Crystal & Symmetry & Case & Theory & Remark & Result \\
\hline
tetragonal W$_{3}$HfN$_{2}$ & P4mm & neutral W-site vacancy (V$_{W}$) (site 3 of 3), 24-site supercell & HSE06 & - & density of states within about 0.4 eV of the Fermi level 0.344 states/eV per atom \\
La2PdCu3Ge4 & P-4m2 & neutral Cu-on-La antisite, 30-atom cell & SOGGA & - & density of states within about 0.4 eV of the Fermi level 0.453 states/eV per atom \\
hexagonal Al$_{3}$Ir$_{2}$La & P6/mmm & - & TPSS & - & density of states within about 0.4 eV of the Fermi level 0.589 states/eV per atom \\
tetragonal AlZn$_{4}$Au$_{3}$Ca$_{2}$ & P-4m2 & neutral Zn-site vacancy (V$_{Zn}$) (site 3 of 3), 30-site supercell & r²SCAN+SOC & - & density of states within about 0.4 eV of the Fermi level 0.395 states/eV per atom \\
trigonal CrMo$_{7}$N$_{8}$ & P3m1 & W atom occupying a Mo lattice site (W$_{Mo}$) (site 3 of 3), on 1 of 14 sublattice sites & HSE06 & - & density of states within about 0.4 eV of the Fermi level 0.287 states/eV per atom \\
CsTcCl6 & R-3m & - & optB88-vdW & doubtful: the average over energy may be far from the value at the Fermi level itself, and can even change the other way & density of states within about 0.4 eV of the Fermi level 0.868 states/eV per atom \\
Cr12Sn3Si & Fm-3 & - & PBEsol & - & density of states within about 0.4 eV of the Fermi level 0.886 states/eV per atom; shear modulus (Hill average) 107.6 GPa; Young's modulus (Hill average) 276.9 GPa; highest zone-centre vibration of the computed cell 401.9 cm⁻¹; energy of mixing from Cr3Si and Cr3Sn in the Pm-3n structure 3.511 meV/atom; Poisson's ratio (Hill average) 0.287 \\
cubic Ir$_{7}$V & Fm-3m & neutral Ir-site vacancy (v$_{Ir}$) (next to 10 Ir and 2 V), 32-site supercell & r2SCAN & - & density of states within about 0.4 eV of the Fermi level 0.826 states/eV per atom \\
trigonal Au$_{7}$Pd$_{2}$ & P-31m & In atom occupying an Au lattice site (In$_{Au}$) (next to 6 Au and 6 Pd), on 1 of 21 sublattice sites & TM & doubtful & density of states within about 0.4 eV of the Fermi level 0.343 states/eV per atom \\
rhombohedral Sn$_{7}$Ge$_{2}$Si$_{5}$ & R3m & - & r2SCAN & - & density of states within about 0.4 eV of the Fermi level 0.086 states/eV per atom \\
trigonal In$_{3}$Ni$_{2}$ & P-3m1 & Y atom occupying an In lattice site (Y$_{In}$) (6-fold site), dopant: Y, 11.1% & HSE06 & - & density of states within about 0.4 eV of the Fermi level 0.283 states/eV per atom \\
tetragonal PdPt$_{2}$Co$_{5}$ & I4/mmm & Ga atom occupying a Co lattice site (Ga$_{Co}$) (next to 8 Co and 4 Pt), on 1 of 20 sublattice sites & r²SCAN+rVV10 & - & density of states within about 0.4 eV of the Fermi level 0.841 states/eV per atom; spin polarisation near the Fermi level -68.44 %; net spin moment of the cell 42.13 μB; largest spin moment on one atom 2.143 μB \\
B2 nickel monoaluminide & Pm-3m & Zn atom occupying an Al lattice site (Zn$_{Al}$), dopant: Zn, 12.5% & r2SCAN & - & density of states within about 0.4 eV of the Fermi level 0.465 states/eV per atom \\
orthorhombic In$_{3}$Pd & Cmcm & - & WC & - & density of states within about 0.4 eV of the Fermi level 0.359 states/eV per atom \\
cubic RuV$_{15}$ & Pm-3m & Fe atom occupying a vanadium lattice site (Fe$_{V}$) (site 4 of 4), on 1 of 30 sublattice sites & LDA & - & density of states within about 0.4 eV of the Fermi level 1.362 states/eV per atom \\
CaPt6B2 & P-31m & neutral Ca interstitial, 27-atom cell & rMS-RPBEl & - & density of states within about 0.4 eV of the Fermi level 0.300 states/eV per atom \\